DFT results

1. ScTlSe2 [R-3m, #166]: PBEsol formation energy -1.24 eV/atom
2. Ba2VRuO6 [P4/mmm]: r²SCAN density of states within about 0.2 eV of the Fermi level 0.242 states/eV per atom, largest spin moment on one atom 1.070 μB
3. Pt7Si4 [Imm2, #44], biaxially strained by -0.5% in the (100) plane: PBEsol longest distance from Pt to its first shell of neighbours 2.951 Å, strain normal to the (100) plane 0.768 %
4. Si2CO6 [C2, #5], at a pressure of 8 GPa: LDA lattice constant a 7.265 Å, lattice constant b 4.636 Å, lattice constant c 4.952 Å, density 3.270 g/cm³, mean distance to the nearest neighbour 1.470 Å, shortest distance from C to its first shell of neighbours 1.369 Å
5. 3C-SiC [F-43m]: PBE+D3(BJ) (remark: doubtful: it includes the strain energy of another functional's geometry) energy relative to the Pmma structure -793.7 meV/atom
6. NiPdRh4S8 [F-43m, #216], (001)-plane biaxial strain: +2.4%, cell clamped out of plane: PBE mean distance to the nearest neighbour 2.351 Å, shortest distance from Rh to its first shell of neighbours 2.388 Å, longest distance from Rh to its first shell of neighbours 2.431 Å
7. NaBiO3 [R3c, #161]: r²SCAN (remark: without LO-TO splitting) highest zone-center phonon 652 cm-1
8. K2ZnC2O6 [R-3m, #166]: PBEsol (remark: without LO-TO splitting) highest zone-center phonon 1401 cm-1
9. Pb2FeNbO6 [P4/mmm], -1.5% biaxial strain in the (100) plane: PET-OMat-S (machine-learned potential) volume 13.1 Å³/atom
10. Nb2AsP [Cm], -4.5% uniaxial strain along [100], other dimensions held: PBE density of states within about 0.4 eV of the Fermi level 0.257 states/eV per atom
11. Li6Mn2CoO6 [C2/c, #15]: PBE+U theoretical gap between filled and empty bands at the mesh's k-points, which can be wider than the band gap (0 if under 0.1 eV) 2.11 eV
12. MgCoO2 [Pmn2_1, #31]: PBE+U (remark: not the ground state) electron effective mass 0.29 m_e